compound; case; functional; remark; core-level Mo 3d5/2 binding energy (from the Fermi level, calibrated to one measured line) [eV]; core-level Mo 3d5/2 binding-energy shift (relative to the substrate's own line) [eV]
bare Mo(110); "surface Mo atom (bonded to 10 Mo, and to O and C of the adsorbate; level with the adsorbate-free surface's top heavy atom; one of 2 alike) beside intact adsorbed Co(CO)3(NO), coverage 0.89 per nm²"; PBEsol ΔSCF on r²SCAN+rVV10 geometries; its lab check passed, but had no case like this; 227.84; -0.06